YScN2 (space group P4/mmm) was studied in PBE, where its ΔHf equals -1.74 eV/atom.

In3Ga2P2As3 (space group R3m) was studied in r2SCAN, where its ΔHf equals -0.40 eV/atom.

Within revPBE, VMoNi4 (space group C2/m) is found to have a ΔHf of -0.16 eV/atom.

Ga4C (space group R-3m) was studied in SevenNet-l3i5 (machine-learned potential), where its ΔHf equals 0.20 eV/atom.